Calculated properties

α-Al2O3, N–Mg complex (N_O–Mg_Al)
functional: PBE0
pair binding energy (isolated defects minus complex) for Mg_Al⁰ + N_O⁺³ → (Mg_Al–N_O)⁺³: 2.05 eV
pair binding energy (isolated defects minus complex) for Mg_Al⁻¹ + N_O⁺³ → (Mg_Al–N_O)⁺²: 1.73 eV
pair binding energy (isolated defects minus complex) for Mg_Al⁻¹ + N_O⁺² → (Mg_Al–N_O)⁺¹: 1.18 eV
pair binding energy (isolated defects minus complex) for Mg_Al⁻¹ + N_O⁺¹ → (Mg_Al–N_O)⁰: 0.68 eV
pair binding energy (isolated defects minus complex) for Mg_Al⁻¹ + N_O⁰ → (Mg_Al–N_O)⁻¹: 0.02 eV

rock-salt MgO, Ti–Li complex (Ti_Mg–Li_Mg)
functional: DFT-r2SCAN
pair binding energy (isolated defects minus complex) for Li_Mg⁻¹ + Ti_Mg⁺² → (Li_Mg–Ti_Mg)⁺¹: 1.02 eV
pair binding energy (isolated defects minus complex) for Li_Mg⁻¹ + Ti_Mg⁺¹ → (Li_Mg–Ti_Mg)⁰: 0.55 eV
pair binding energy (isolated defects minus complex) for Li_Mg⁻¹ + Ti_Mg⁰ → (Li_Mg–Ti_Mg)⁻¹: 0.09 eV